Computed values

HSE06 predicts that Ca6S5Se (space group C2/m) (uniaxial [100] strain of -3%, laterally clamped) has a calculated VBM–CBM gap of 3.13 eV. PET-MAD-S 1.6 (machine-learned potential) gives ScInAl2N4 (space group P2/m) (at 4 GPa) a mean κ_lat (T = 300 K) of 17.93 W/(m·K) and a κl,avg (300 K, no isotope scattering) of 17.95 W/(m·K). HSE06 gives HfTi2MoN4 (space group P3m1) an electronic DOS in a window of about ±0.2 eV centered on the Fermi energy of 0.406 states/eV per atom. LDA gives Cu2CdSiSe2Te2 (space group Fmm2) a calculated VBM–CBM gap of 0.19 eV.